DFT results

Q: What does ωB97M-V/SMD//B3LYP-D4 with no outer waters give for [Hg(C2H3N3)(OH)(H2O)]+ (solvent: water) (T-shaped, singlet, ligand bound by 1 ring N, protonated at ring N; ligand, in any protonation state: 1,2,4-triazole)?
A: The Wiberg bond order from Hg to the ligand's ring N is 0.36 and the Wiberg bond order from Hg to hydroxide is 0.48.